{"formula": "Zn2Cd4SeTe5", "sg": "P3m1", "xc": "PET-MAD-S 1.6 (machine-learned potential)", "lowest optical phonon frequency at Γ (imaginary shown as negative) [1/cm]": 17.67}